When SiGe (I-4m2) (+3% uniaxial strain along [110], other dimensions held) is calculated with GFN1-xTB (tight binding), the energy relative to the unstrained cell is 7.425 meV/atom and the uniaxial stress, positive in tension is 3.384 GPa.